1. a-InGaZnO4 at a low density of 5.53 g/cm³, O atom (bonded to 1 Ga and 3 Zn at 1.92 to 2.08 Å), defect-free, melt-quenched sample 6: r2SCAN with semicore states (remark: such values missed their lab check; a learned potential made the glass) ¹⁷O quadrupolar coupling constant C_Q -1.85 MHz
2. magnesium-doped ZrO2 in the polar Pca2_1 phase, Mg on 3.12% of cation sites with compensating V_O on 1.56% of O sites, Zr31MgO63 SQS supercell, one configuration, matched to the polar phase's (111) plane at +2% biaxial strain, own lowest-energy orientation: DFT-PBEsol (remark: not checked against measurements) calculated energy gap (counting any defect levels) 3.59 eV
3. TiN [Fm-3m], dissolved Pt, rich limits set by the pure elements or spontaneous vacancies, ignoring other compounds: PBEsol on r2SCAN geometries (remark: the same calculation in r2SCAN missed its lab check) activation energy for N-vacancy-mediated diffusion at equilibrium under Ti-rich conditions, referenced to the most stable site 3.41 eV, N-rich equilibrium activation enthalpy of diffusion via V_N, with its most stable site as the zero of energy 8.84 eV
4. C [Fd-3m], Nb on C's site: DFT-r2SCAN (remark: the spin is unsure) number of unpaired electrons per defect of charge +1 0.0, number of unpaired electrons per defect of charge 0 1, number of unpaired electrons per defect of charge -1 2, m_loc(Nb), q = 0, PAW-sphere projection 0.71 Bohr magnetons, m_loc(Nb), q = -1, PAW-sphere projection 1.33 Bohr magnetons
5. ZrN [Fm-3m], unsupported (100) film with a thickness of 1.15 nm, made, 5 monolayers: PBEsol + non-self-consistent spin-orbit coupling on rescaled r2SCAN geometries electronic density of states at the Fermi energy, N(E_F) 0.328 states/(eV atom)
6. clean Ge(001)-2×1, reaction N (adatom) + Ge (top layer) → N (top layer) + Ge (adatom) (incorporation of an adatom), 2.56 nm² cell: RPBE//r2SCAN+rVV10 (remark: not checked against measurements; includes a rearrangement of the surface) incorporation energy E_inc, negative for favourable incorporation -0.16 eV
7. a-SiO2 with CH3 bonded to surface Si at 4.1 groups/nm², surface C atom (bonded to 3 H, and to C of the adsorbate; 0.1 Å above the adsorbate-free surface's top heavy atom) beside reacted hexafluoroacetylacetone (enol) (turned into C6H5F6O2 (with CH3 from the slab, on Si)), surface coverage 0.69 nm⁻²: HSE06 ΔSCF on r2SCAN+rVV10 geometries (remark: its lab check passed, but had no case like this; one small patch, and a learned potential made the glass; other products may be lower) C 1s binding energy (referenced to the vacuum level of the adsorbate-free surface, calibrated to one measured line) 290.14 eV
8. wurtzite ZnO [P63mc], Sb on Zn's site, charge +2, spin 1/2, about C3v symmetry, nucleus: Zn with 4 O at 1.93 to 2.11 Å, 3.31 Å from the atom with the most spin, mean of 3 alike: DFT-HSE06 (remark: this charge is never the stable one) quadrupole coupling constant of ⁶⁷Zn 26.2 MHz, EFG asymmetry parameter η 0.35, site spin magnetisation (Voronoi-cell integration) 0.003 electrons, d contribution to the site's PAW-sphere spin magnetisation 0.001 electrons